{"formula": "Nb4O5", "sg": "P42/nmc", "case": "neutral Nb vacancy defect (Vac_{Nb}), Nb-rich", "xc": "r²SCAN", "formation energy [eV]": 4.18}
{"formula": "Cs2Cd3S4", "sg": "Ccce", "case": "neutral Cd vacancy defect (Vac_{Cd}), Cd-rich", "xc": "r²SCAN+rVV10", "formation energy [eV]": 3.12}
{"formula": "SrMnHf2S6", "sg": "C2/m", "case": "neutral S vacancy, S-rich", "xc": "r²SCAN", "formation energy [eV]": 4.26}
{"formula": "Si5As6O25", "sg": "P1", "case": "neutral O vacancy defect (Vac_{O}), O-rich", "xc": "r²SCAN", "formation energy [eV]": 1.84}
{"formula": "Yb2Si5N8", "sg": "Cc", "case": "neutral N vacancy defect (Vac_{N}), N-rich", "xc": "r²SCAN", "formation energy [eV]": 3.71}
{"formula": "IrGa", "sg": "C2/m", "case": "neutral Ir vacancy defect (Vac_{Ir}), Ir-rich", "xc": "r²SCAN", "formation energy [eV]": 0.73}
{"formula": "Hf5RhGa2", "sg": "I4/mcm", "case": "neutral Ga vacancy defect (Vac_{Ga}), Ga-rich", "xc": "r²SCAN", "formation energy [eV]": 3.12}
{"formula": "TlTa6Se8", "sg": "P-6", "case": "neutral Tl vacancy defect (Vac_{Tl}), Tl-rich", "xc": "r²SCAN", "formation energy [eV]": -0.12}
{"formula": "Bi2O2(C4O4)", "sg": "C2/m", "case": "neutral O vacancy defect (Vac_{O}), O-rich", "xc": "r²SCAN+rVV10", "formation energy [eV]": 3.89}
{"formula": "Si7B5C7", "sg": "Cm", "case": "neutral Si vacancy defect (Vac_{Si}), Si-rich", "xc": "r²SCAN", "formation energy [eV]": 6.13}
{"formula": "Ag8Ru8O27", "sg": "P1", "case": "neutral O vacancy defect (Vac_{O}), O-rich", "xc": "r²SCAN", "formation energy [eV]": 0.86}
{"formula": "La2ZnNiO6", "sg": "P21/c", "case": "neutral O vacancy defect (Vac_{O}), O-rich", "xc": "r²SCAN+U", "formation energy [eV]": 2.10}